Formula & System & Functional & Remark & min. In-P bond distance [angstrom] & Longest In–P bond length [angstrom] & In(surface)-F(adsorbate) bond distance [angstrom] \\
\hline
bare InP(110) & surface In atom (bonded to 3 P, and to F of the adsorbate; 0.3 Å below the adsorbate-free surface's top heavy atom) beside reacted ClF3 (split into Cl (on In and P), 2 × F (on In) and F (on P)), coverage 0.68 per nm² & r2SCAN+rVV10 & other products may be lower & 2.51 & 2.63 & 2.14 \\